- Ti3V2Mn3 (R3m, no. 160), j: 0.45, double counting: fixed, bands: r2scan, kelvin: 600: r2SCAN+DMFT at 600 K with J = 0.45 eV and a fixed double counting, paramagnetic PM-state E_gap (DMFT) 0.0 eV, m*/m_DFT from DMFT 1.49, Sommerfeld coefficient γ per formula unit from DMFT 49.9 mJ/(mol K²), largest long-lived local moment along one axis in paramagnetic DMFT 0.88 μ_B, maximum instantaneous local moment along a single axis (DMFT) 1.96 μ_B
- Ti4TaC4 (I4/m, no. 87): r2SCAN+DMFT at 600 K with a fixed double counting, paramagnetic PM-state E_gap (DMFT) 0.0 eV, m*/m_DFT from DMFT 1.07, Sommerfeld coefficient γ per formula unit from DMFT 8.8 mJ/(mol K²), maximum instantaneous local moment along a single axis (DMFT) 1.50 μ_B, largest long-lived local moment along one axis in paramagnetic DMFT 0.00 μ_B
- B2 MnNi (Pm-3m, no. 221): r2SCAN+DMFT at 600 K with a fixed double counting, paramagnetic PM-state E_gap (DMFT) 0.0 eV, maximum instantaneous local moment along a single axis (DMFT) 3.71 μ_B, largest long-lived local moment along one axis in paramagnetic DMFT 3.56 μ_B [observed: MnNi (L1_0, P4/mmm): band gap 0 eV (a metal, no gap)]
- Ti4Sn (Imma, no. 74): PBEsol+DMFT at 600 K with a fixed double counting, paramagnetic PM-state E_gap (DMFT) 0.0 eV, m*/m_DFT from DMFT 1.39, Sommerfeld coefficient γ per formula unit from DMFT 24.6 mJ/(mol K²), maximum instantaneous local moment along a single axis (DMFT) 1.73 μ_B, largest long-lived local moment along one axis in paramagnetic DMFT 0.48 μ_B